Simulation summary

Ru(chd) adsorbed on Ru(10-15) precovered with 13.3 O per nm², 1.35 nm² cell, chd: 1,3-cyclohexadiene | rev-vdW-DF2 (remark: this method missed its lab check on clean surfaces; the layer rearranges into a higher form than its reference, and a lower one may exist; the search may have missed a lower arrangement of the layer; it binds differently on the clean surface) | shift in adsorption energy vs. the clean surface (positive if weaker) 1.57 eV
atomic Al adsorbed on Rh(111) precovered with 11.4 Al per nm², 1.57 nm² cell | optB88-vdW//rev-vdW-DF2 (remark: the same calculation in rev-vdW-DF2 missed its lab check on clean surfaces; the surface itself rearranges; the layer has a lower arrangement that the search missed; the search may have missed a lower arrangement of the layer; the clean surface's cell may differ in width) | shift in adsorption energy vs. the clean surface (positive if weaker) 0.39 eV
Mo(CH2CHCH2)Cp(CO)2 adsorbed on Mo(110) precovered with 9.1 O per nm², 1.75 nm² cell | RPBE//rev-vdW-DF2 (remark: the same calculation in rev-vdW-DF2 missed its lab check on clean surfaces; it may split as it lands) | shift in adsorption energy vs. the clean surface (positive if weaker) 2.22 eV